Crystal, Case, Theory, Remark, Result
amorphous InGaZnO₄ with 7.7 HBr nm⁻² adsorbed on the clean surface, cell area 1.16 nm², r2SCAN+rVV10, "a rebuilt layer, which a real surface needn't reach; one patch of a glass that a learned potential made", "average Bader atomic charge before the modification, for lifted surface In bonded to 2 of the added Br 1.84 e; Bader charge after modification (mean), lifted surface In bonded to 2 added Br 1.75 e; average pre-modification In–O bond distance over the unbroken backbonds of lifted surface In coordinated to 2 added Br 2.001 angstrom; mean d(In–O) of intact back bonds after modification (lifted surface In bearing 2 added Br) 2.206 angstrom"
"bare Au(111) following chlorine adsorption, 10.3 × 10¹⁴ cm⁻² Cl added", cell area 0.87 nm², r2SCAN+rVV10, "a rebuilt layer, which a real surface needn't reach", "initial mean Bader charge of surface Au later bonded to 1 added Cl -0.03 e; mean net atomic charge (Bader) after modification, surface Au with 1 added Cl neighbours 0.17 e; mean Au–Au back-bond length before modification, for back bonds that stay intact, surface Au bonded to 1 of the added Cl 2.907 angstrom; dbb(Au–Au), mean over intact back bonds, after modification, surface Au bonded to 1 added Cl 2.881 angstrom"
"germanium (110) surface, fully hydrogen-terminated with one H per top Ge atom, after adsorbing 4.4 HF per nm²", cell area 1.36 nm², r2SCAN+rVV10, "a rebuilt layer, which a real surface needn't reach", "average Bader atomic charge before the modification, for lifted surface Ge bonded to 1 of the added H 0.31 e; Bader charge after modification (mean), lifted surface Ge bonded to 1 added H 1.00 e"
"HF-adsorbed fluorinated m-HfO₂(-111) (rearranged, with surface F, 3.1 HF/nm²)", cell area 1.31 nm², r2SCAN+rVV10, "a rebuilt layer, which a real surface needn't reach", "average Bader atomic charge before the modification, for lifted surface O bonded to 2 of the added H -1.31 e; Bader charge after modification (mean), lifted surface O bonded to 2 added H -1.25 e; average pre-modification O–Hf bond distance over the unbroken backbonds of lifted surface O coordinated to 2 added H 2.013 angstrom; mean d(O–Hf) of intact back bonds after modification (lifted surface O bearing 2 added H) 2.203 angstrom"